Calculated properties

* a-InGaZnO₄ at a low density of 5.24 g/cm³, O atom (neighbours Ga at 1.92 Å (which has 4 O), In at 2.16 Å (4 O), In at 2.37 Å (6 O), Zn at 2.37 Å (4 O); 2.19 Å from the defect) at an O vacancy (charge +2; the missing O was bonded to 1 In and 2 Ga; nearest metals Ga at 1.9 Å, Ga at 2.0 Å, In at 2.6 Å, In at 3.0 Å and Zn at 3.5 Å), 1 eV broadening, energy scale calibrated to ZnO's measured peak: r2SCAN with half a core hole (remark: not checked against measurements; a learned potential made the glass) O K-edge absorption cross section at the 1st of 3 peaks 1.29 Mb, O K-edge absorption cross section at the 2nd of 3 peaks 0.83 Mb, photoabsorption cross-section σ at the 3rd of 3 O K-edge peaks 0.63 Mb
* amorphous In-Zn oxide (In:Zn = 5:1), O atom (neighbours Zn at 1.97 Å (which has 4 O), In at 2.12 Å (6 O), In at 2.21 Å (6 O), In at 2.29 Å (3 O); 3.16 Å from the defect) at an O vacancy (charge 0; the missing O was bonded to 3 In; nearest metals In at 1.6 Å, In at 1.9 Å, In at 2.1 Å, In at 3.6 Å and In at 3.6 Å), 1 eV broadening, energy scale calibrated to ZnO's measured peak: r2SCAN with half a core hole (remark: not checked against measurements; a learned potential made the glass) O K-edge XAS cross section at the maximum of the sole peak 1.35 Mb
* amorphous In-Ga-Zn oxide (In:Ga:Zn = 4:1:1), O atom (neighbours Ga at 1.85 Å (which has 4 O), Zn at 1.92 Å (5 O), In at 2.17 Å (6 O)), defect-free, quenched sample 6, 1 eV broadening, energy scale calibrated to ZnO's measured peak: LAK with a full core hole on r2SCAN geometries (remark: not checked against measurements; a learned potential made the glass) O K-edge absorption cross section at the 1st of 3 peaks 1.17 Mb, O K-edge absorption cross section at the 2nd of 3 peaks 0.71 Mb, photoabsorption cross-section σ at the 3rd of 3 O K-edge peaks 0.38 Mb
* amorphous ternary oxide containing indium and zinc in a mole ratio of 1 to 2, O atom (neighbours Zn at 1.92 Å (which has 3 O), Zn at 1.93 Å (4 O), Zn at 1.97 Å (4 O), Zn at 2.13 Å (5 O); 3.31 Å from the defect) at an O vacancy (charge +2; the missing O was bonded to 1 In and 3 Zn; nearest metals Zn at 2.3 Å, In at 2.4 Å, Zn at 2.8 Å, Zn at 2.9 Å and Zn at 3.0 Å), 1 eV broadening, energy scale calibrated to ZnO's measured peak: LAK with a full core hole on r2SCAN geometries (remark: not checked against measurements; a learned potential made the glass) O K-edge absorption cross section at the 1st of 3 peaks 0.98 Mb, O K-edge absorption cross section at the 2nd of 3 peaks 0.75 Mb, photoabsorption cross-section σ at the 3rd of 3 O K-edge peaks 0.36 Mb
* a-InGaZnO (In:Ga:Zn = 3:2:1), O atom (neighbours Ga at 1.83 Å (which has 4 O), Zn at 1.86 Å (4 O), In at 2.17 Å (6 O); 2.95 Å from the defect) at an O vacancy (charge 0; the missing O was bonded to 2 In and 1 Zn; nearest metals In at 1.6 Å, In at 2.3 Å, Ga at 2.8 Å, Zn at 2.9 Å and Ga at 3.4 Å), 1 eV broadening, energy scale calibrated to ZnO's measured peak: r2SCAN with a full core hole (remark: not checked against measurements; a learned potential made the glass) O K-edge absorption cross section at the 1st of 4 peaks 1.09 Mb, O K-edge absorption cross section at the 2nd of 4 peaks 0.86 Mb, photoabsorption cross-section σ at the 3rd of 4 O K-edge peaks 0.42 Mb, cross section at the 4th of 4 maxima in the O K-edge XANES 0.37 Mb
* amorphous ternary oxide containing indium and zinc in a mole ratio of 2 to 1, O atom (neighbours Zn at 2.04 Å (which has 4 O), In at 2.14 Å (6 O), In at 2.17 Å (6 O), In at 2.21 Å (6 O)), defect-free, quenched sample 8, 1 eV broadening, energy scale calibrated to ZnO's measured peak: r2SCAN with a full core hole (remark: not checked against measurements; a learned potential made the glass) O K-edge absorption cross section at the 1st of 3 peaks 0.99 Mb, O K-edge absorption cross section at the 2nd of 3 peaks 0.73 Mb, photoabsorption cross-section σ at the 3rd of 3 O K-edge peaks 0.89 Mb
* amorphous In-Ga-Zn oxide (In:Ga:Zn = 2:1:2), O atom (neighbours Ga at 1.86 Å (which has 4 O), Zn at 2.00 Å (4 O), In at 2.19 Å (5 O), In at 2.57 Å (4 O); 2.23 Å from the defect) at an O vacancy (charge 0; the missing O was bonded to 2 In and 1 Ga; nearest metals In at 1.5 Å, In at 2.0 Å, Ga at 2.1 Å, Ga at 3.2 Å and Zn at 3.4 Å), 1 eV broadening, energy scale calibrated to ZnO's measured peak: r2SCAN with a full core hole (remark: not checked against measurements; a learned potential made the glass) O K-edge absorption cross section at the 1st of 4 peaks 1.19 Mb, O K-edge absorption cross section at the 2nd of 4 peaks 0.81 Mb, photoabsorption cross-section σ at the 3rd of 4 O K-edge peaks 0.63 Mb, cross section at the 4th of 4 maxima in the O K-edge XANES 0.39 Mb
* amorphous ternary oxide containing gallium and zinc in a mole ratio of 1 to 2, O atom (neighbours Ga at 1.87 Å (which has 4 O), Zn at 1.89 Å (4 O), Zn at 2.02 Å (4 O)), defect-free, quenched sample 4, rearranged to a lower form, 1 eV broadening, energy scale calibrated to ZnO's measured peak: LAK with a full core hole on r2SCAN geometries (remark: not checked against measurements; a learned potential made the glass) O K-edge absorption cross section at the 1st of 4 peaks 1.29 Mb, O K-edge absorption cross section at the 2nd of 4 peaks 0.71 Mb, photoabsorption cross-section σ at the 3rd of 4 O K-edge peaks 0.55 Mb, cross section at the 4th of 4 maxima in the O K-edge XANES 0.47 Mb